DFT results

compound, case, method, remark, "TS energy shift, covered minus clean surface, gas-referenced [eV]"
O-precovered Ru(0001) (11.8 × 10¹⁴ O cm⁻²): H2* → 2 H*, A = 1.02 nm², r2SCAN+rVV10//rev-vdW-DF2, the same calculation in rev-vdW-DF2 missed its lab check on clean surfaces' barriers; it binds differently on the clean surface, 0.68
Si-precovered Mo(110) (16.9 × 10¹⁴ Si cm⁻²): N2* → 2 N*, A = 1.12 nm², RPBE//rev-vdW-DF2, "the barrier may be too high, as the path starts above the reactants' lowest state; a lower path, on which other bonds change too, may exist; it binds differently on the clean surface", 2.28